- C6Mo3Si2Ti in P3m1: DFT (LDA) (remark: doubtful: it includes the strain energy of another functional's geometry) energy of formation 0.2 eV per atom
- Bi2GeIn4S in I-42m: DFT-r2SCAN energy of formation -0.2 eV per atom
- MoPt2-type CrNi2: LAK (remark: doubtful: it includes the strain energy of another functional's geometry) energy of formation 0.3 eV per atom
- AlC2GeTi4 in P-6m2: BEEF-vdW energy of formation -0.8 eV per atom
- Ag2RhZn4 in I4/mmm: AM05 (remark: doubtful: it includes the strain energy of another functional's geometry) energy of formation -0.1 eV per atom
- PtCu5 in P-62m: DFT-PBEsol energy of formation -0.1 eV per atom
- Al2As2Ba in R-3m: MACE-MPA-0 (machine-learned potential) energy of formation -0.6 eV per atom
- NaCdP in P-6m2: PET-OMat-S (machine-learned potential) energy of formation -0.2 eV per atom
- GaNi2Sc3 in P4/mmm: vdW-DF-cx (remark: doubtful: it includes the strain energy of another functional's geometry) energy of formation -0.6 eV per atom
- Ag2HgSnSe2Te2 in Fmm2: DFT-HSE06 (remark: doubtful: it includes the strain energy of another functional's geometry) energy of formation -0.3 eV per atom
- RhSi2V5 in P-4m2: MACE-MPA-0 (machine-learned potential) energy of formation -0.5 eV per atom
- AgCaNaS4Sn in I-4: DFT-r2SCAN energy of formation -1.1 eV per atom
- Co2Sn3Pb in Fmm2: DFT-HSE06 energy of formation 0.3 eV per atom
- SSnTe in P-6m2: rVV10 energy of formation -0.1 eV per atom
- ClLaO2Pb in I4mm: DFT-r2SCAN energy of formation -2.6 eV per atom
- Li2S3Si in Cmc21: MACE-MPA-0 (machine-learned potential) energy of formation -1.1 eV per atom
- MgZr2In in Fm-3m: PET-OMAD-S (machine-learned potential) energy of formation -0.1 eV per atom
- AlMg2Zn in P63/mmc: optB88-vdW (remark: doubtful: it includes the strain energy of another functional's geometry) energy of formation 0.0 eV per atom
- OS3Zn4 in P-43m: DFT-PBEsol energy of formation -0.9 eV per atom
- Cd2HgSSe2 in P1: DFT-PBEsol energy of formation -0.5 eV per atom
- AsPS4Sc6 in C2/m: PET-MAD-S 1.6 (machine-learned potential) energy of formation -2.0 eV per atom
- In4IrRh3 in Im-3m: DFT-HSE06 energy of formation -0.6 eV per atom
- CdCu2O2S2Sr2 in I4/mmm: MS2 (remark: doubtful: it includes the strain energy of another functional's geometry) energy of formation -1.3 eV per atom
- In2N5Sc2Y in I4/mmm: SevenNet-0 (machine-learned potential) energy of formation -1.0 eV per atom
- GaLaNPd in P4/nmm: DFT-r2SCAN energy of formation -1.1 eV per atom
- Ag3RbTe2 in P-3m1: DFT (LDA) energy of formation -0.2 eV per atom
- Cd2Pb4S3SeTe2 in Cm: DFT-r2SCAN energy of formation -0.6 eV per atom
- AsRhSr in P63/mmc: DFT (LDA) energy of formation -0.8 eV per atom
- Tl2AsBi in I-42d: DFT (LDA) energy of formation 0.2 eV per atom
- W2IrRh in I4/mmm: vdW-DF-cx energy of formation -0.2 eV per atom
- Co4HfRh in F-43m: r2SCAN+rVV10 energy of formation -0.3 eV per atom
- SiTa in P-6m2: r2SCAN+D3(BJ)-ATM energy of formation -0.3 eV per atom